Task: estimate the DFT-PBEsol result for Au_6/RuO₂(110) (clean surface) (most stable horizontal arrangement) (remark: the slab's magnetism may be an artefact).
Answer: shortest intracluster Au–Au distance 2.55 Å, min. distance to a surface oxygen atom 2.15 Å, Bader net charge on the supported cluster (positive = electron-deficient) 1.01 e, Hirshfeld-partitioned net spin moment on the supported cluster 0.0 Bohr magnetons and adhesion energy of the cluster to the support, without cluster relaxation energy (positive = attractive) 6.39 eV